Ca1 La4 Te5(110) (space group I4/mmm) (12.7 Å film) was studied in r2SCAN, where its calculated E_gap equals 0.0 eV.
Co1 Mo5 Ta6(001) (space group Immm) (6.7 Å film) was studied in r2SCAN, where its WF equals 4.9 eV.